{"compound": "Hf3CoB7", "space_group": "Cmcm", "method": "r2SCAN", "Hf 5d orbital occupancy per atom": 3.0, "barycentre of the filled part of the Hf 5d band referenced to the Fermi energy [eV]": -3.88, "Co 3d orbital occupancy per atom": 7.8, "barycentre of the filled part of the Co 3d band referenced to the Fermi energy [eV]": -2.72, "B 2p orbital occupancy per atom": 2.5, "barycentre of the filled part of the B 2p band referenced to the Fermi energy [eV]": -5.32}
{"compound": "Li5Pd6Ge", "space_group": "Cmmm", "method": "r2SCAN", "Pd 4d orbital occupancy per atom": 9.5, "barycentre of the filled part of the Pd 4d band referenced to the Fermi energy [eV]": -2.84, "Ge 4s orbital occupancy per atom": 1.4, "barycentre of the filled part of the Ge 4s band referenced to the Fermi energy [eV]": -9.33, "Ge 4p orbital occupancy per atom": 2.8, "barycentre of the filled part of the Ge 4p band referenced to the Fermi energy [eV]": -4.18}
{"compound": "BaCu3Rh4O12", "space_group": "Im-3", "method": "r2SCAN+U", "Ba 5p orbital occupancy per atom": 5.8, "barycentre of the filled part of the Ba 5p band referenced to the Fermi energy [eV]": -10.68, "Cu 3d orbital occupancy per atom": 9.2, "barycentre of the filled part of the Cu 3d band referenced to the Fermi energy [eV]": -3.63, "Rh 4d orbital occupancy per atom": 7.0, "barycentre of the filled part of the Rh 4d band referenced to the Fermi energy [eV]": -3.36}
{"compound": "AgAsS2O8", "space_group": "R-3", "method": "r2SCAN", "Ag 4d orbital occupancy per atom": 10, "VBM-referenced center of mass of the occupied Ag 4d partial DOS [eV]": -0.97, "As 4s orbital occupancy per atom": 1.9, "VBM-referenced center of mass of the occupied As 4s partial DOS [eV]": -8.13, "As 4p orbital occupancy per atom": 1.4, "VBM-referenced center of mass of the occupied As 4p partial DOS [eV]": -6.59}
{"compound": "Zr2Te4O11Cl2", "space_group": "P-1", "method": "r2SCAN+rVV10", "Zr 4d orbital occupancy per atom": 1.7, "VBM-referenced center of mass of the occupied Zr 4d partial DOS [eV]": -3.52, "Te 5s orbital occupancy per atom": 1.3, "VBM-referenced center of mass of the occupied Te 5s partial DOS [eV]": -8.02, "Te 5p orbital occupancy per atom": 1.9, "VBM-referenced center of mass of the occupied Te 5p partial DOS [eV]": -4.23}
{"compound": "Ti3NbZn2", "space_group": "Cmmm", "method": "r2SCAN", "Ti 3d orbital occupancy per atom": 3.0, "barycentre of the filled part of the Ti 3d band referenced to the Fermi energy [eV]": -1.24, "Nb 4d orbital occupancy per atom": 4.7, "barycentre of the filled part of the Nb 4d band referenced to the Fermi energy [eV]": -1.42, "Zn 3d orbital occupancy per atom": 9.9, "barycentre of the filled part of the Zn 3d band referenced to the Fermi energy [eV]": -7.09}
{"compound": "HfZrAuZn", "space_group": "Amm2", "method": "r2SCAN", "Zn 3d orbital occupancy per atom": 9.9, "barycentre of the filled part of the Zn 3d band referenced to the Fermi energy [eV]": -7.37}
{"compound": "La3Ga4Ge", "space_group": "I4/mcm", "method": "r2SCAN", "Ga 4p orbital occupancy per atom": 2.1, "barycentre of the filled part of the Ga 4p band referenced to the Fermi energy [eV]": -2.19, "Ge 4s orbital occupancy per atom": 1.4, "barycentre of the filled part of the Ge 4s band referenced to the Fermi energy [eV]": -7.49, "Ge 4p orbital occupancy per atom": 2.8, "barycentre of the filled part of the Ge 4p band referenced to the Fermi energy [eV]": -1.30}
{"compound": "LiVOsSi", "space_group": "F-43m", "method": "r2SCAN", "V 3d orbital occupancy per atom": 4.0, "VBM-referenced center of mass of the occupied V 3d partial DOS [eV]": -1.88, "Os 5d orbital occupancy per atom": 7.2, "VBM-referenced center of mass of the occupied Os 5d partial DOS [eV]": -3.02, "Si 3p orbital occupancy per atom": 3.2, "VBM-referenced center of mass of the occupied Si 3p partial DOS [eV]": -3.87}
{"compound": "K2C4O2S2·2H2O", "space_group": "P2_1/c", "method": "r2SCAN+rVV10", "O 2p orbital occupancy per atom": 4.8, "VBM-referenced center of mass of the occupied O 2p partial DOS [eV]": -4.64, "S 3p orbital occupancy per atom": 4.4, "VBM-referenced center of mass of the occupied S 3p partial DOS [eV]": -2.31}
{"compound": "Nb2Co3Ga2", "space_group": "R3m", "method": "r2SCAN", "Ga 4p orbital occupancy per atom": 2.5, "barycentre of the filled part of the Ga 4p band referenced to the Fermi energy [eV]": -3.17}
{"compound": "CuPt2Se4", "space_group": "Fd-3m", "method": "r2SCAN", "Cu 3d orbital occupancy per atom": 9.7, "barycentre of the filled part of the Cu 3d band referenced to the Fermi energy [eV]": -2.91, "Pt 5d orbital occupancy per atom": 8.5, "barycentre of the filled part of the Pt 5d band referenced to the Fermi energy [eV]": -4.49, "Se 4p orbital occupancy per atom": 4.4, "barycentre of the filled part of the Se 4p band referenced to the Fermi energy [eV]": -4.56}